compound & symmetry & method & remark & result \\
\hline
Pt₂HgSn₄ & R3̄m, No. 166 & PET-OMAD-S (machine-learned potential) & - & B_0 83 GPa \\
Pb₂Zn₃SeTe₄ & I4mm, No. 107 & SG4 & doubtful: it includes the strain energy of another functional's geometry & formation enthalpy -0.13 eV atom⁻¹ \\
ordered Hf₀.₇₅Zr₀.₂₅P & P3m1, No. 156 & MS2 & - & average DOS within approximately ±0.2 eV of the Fermi level 0.265 states/eV per atom \\
Fe₃Ni₅ & P4/mmm, No. 123 & PBEsol & - & volume per atom 10.6 A^3/atom \\